We ran PBEsol on Zr<sub>3</sub>Al [#223] (lattice fixed to that of Nb<sub>3</sub>Al) and found that its mean NN distance is 2.648 angstrom and its average distance from the Zr site to its 14 nearest neighbors is 2.989 angstrom.
When PdAs2 [C2/c] (on the lattice of PdP2) is calculated with PBEsol, the mean NN distance is 2.291 angstrom and the average distance from the As site to its 4 nearest neighbors is 2.319 angstrom.
When SnGeS<sub>2</sub> [#166] (lattice fixed to that of SnGeSe<sub>2</sub>) is calculated with PBE, the mean NN distance is 2.897 angstrom and the average distance from the S site to its 6 nearest neighbors is 2.930 angstrom.
We ran PBE on TiMo [#65] (uniaxial [010] strain of -2.4%, laterally clamped) and found that its mean NN distance is 2.674 angstrom, its shortest Mo nearest-neighbour distance is 2.674 angstrom and its maximum distance from Mo to its first-shell neighbors is 3.175 angstrom.
When Zr<sub>2</sub>As<sub>3</sub>PS<sub>12</sub> [#6] (+2.25% shear deformation between [001] and [010]) is calculated with PBE, the mean NN distance is 2.186 angstrom, the shortest Zr nearest-neighbour distance is 2.587 angstrom and the maximum distance from Zr to its first-shell neighbors is 2.926 angstrom.
When ScNbMnCo [P4mm] (on the lattice of ScVMnCo) is calculated with PBEsol, the mean NN distance is 2.531 angstrom and the average distance from the Nb site to its 8 nearest neighbors is 2.518 angstrom.
We ran PBE on an ultrathin sheet of AgBP<sub>2</sub>S<sub>6</sub> (ε<sub>biax</sub> = -1.5% in plane) and found that its mean NN distance is 2.041 angstrom, its separation of the outermost nuclei along the surface normal is 3.604 angstrom, its shortest P nearest-neighbour distance is 1.979 angstrom and its maximum distance from P to its first-shell neighbors is 2.194 angstrom.
When an ultrathin sheet of TaMoS<sub>4</sub> (ε<sub>biax</sub> = +3% in plane) is calculated with PBE, the mean NN distance is 2.460 angstrom, the separation of the outermost nuclei along the surface normal is 3.062 angstrom, the shortest Mo nearest-neighbour distance is 2.457 angstrom and the maximum distance from Mo to its first-shell neighbors is 2.457 angstrom.
We ran PBE+D3(BJ) on Sb2SiO5 [Imm2] (on the lattice of Sb2CO5) and found that its mean NN distance is 1.842 angstrom and its average distance from the Si site to its 3 nearest neighbors is 1.542 angstrom.
We ran LDA on a sheet of VSe2 and found that its mean NN distance is 2.436 angstrom, its separation of the outermost nuclei along the surface normal is 3.145 angstrom, its length of lattice vector a is 3.223 angstrom and its average distance from the Se site to its 3 nearest neighbors is 2.436 angstrom.
We ran LDA on ScAlN<sub>2</sub> [#187] (+3% shear deformation between [1-100] and [0001]) and found that its mean NN distance is 2.018 angstrom, its shortest Sc nearest-neighbour distance is 2.018 angstrom and its maximum distance from Sc to its first-shell neighbors is 2.152 angstrom.
We ran PBEsol on CdZn3O4 [R3m] (+1.5% biaxial strain in the (0001) plane, other dimensions held) and found that its mean NN distance is 2.001 angstrom, its shortest O nearest-neighbour distance is 1.955 angstrom and its maximum distance from O to its first-shell neighbors is 2.218 angstrom.